At the DFT-r2SCAN level, BePtSc2 [No. 225] shows a formation energy of -0.71 eV per atom.
At the r²SCAN+U level, As2K2Ni3O10 [No. 166] shows a formation energy of -1.48 eV per atom.
According to r²SCAN+U+rVV10, Cl7Cs3Fe2I2 [No. 12] has a formation energy of -1.48 eV per atom.
At the DFT-r2SCAN level, CaGe2Ru4Zn2 [No. 139] shows a formation energy of -0.17 eV per atom.
According to r²SCAN+rVV10, FeLiS3Sc [No. 161] has a formation energy of -1.47 eV per atom.
At the DFT-PBE level, NdFe2SiC [Cmcm] shows a formation energy of -0.42 eV per atom.
At the DFT-r2SCAN level, AlO6RuSr2 [No. 139] shows a formation energy of -2.61 eV per atom.
According to r²SCAN+U, La2MgNiO6 [No. 12] has a formation energy of -2.83 eV per atom.
At the DFT-r2SCAN level, Na6Si2O7 [P-1] shows a formation energy of -2.38 eV per atom. As measured, Na6Si2O7 (phase not stated) has a formation enthalpy of -3583 kJ/mol (298 K).
According to DFT-r2SCAN, BaPb2BrF5 [P4/nmm] has a formation energy of -2.90 eV per atom.
According to r²SCAN+rVV10, Cu2NaO4Rb [No. 2] has a formation energy of -1.14 eV per atom.
According to r²SCAN+U, Ba3FeOsO7 [I4mm] has a formation energy of -2.36 eV per atom.
According to DFT-PBE, B6Cr2Er [No. 71] has a formation energy of -0.57 eV per atom.
At the DFT-PBE level, AlVO4 [F-43m] shows a formation energy of -2.65 eV per atom.
At the DFT-r2SCAN level, B2Ca2Ni5 [No. 166] shows a formation energy of -0.33 eV per atom.
At the DFT-r2SCAN level, IrPSe [No. 146] shows a formation energy of -0.75 eV per atom.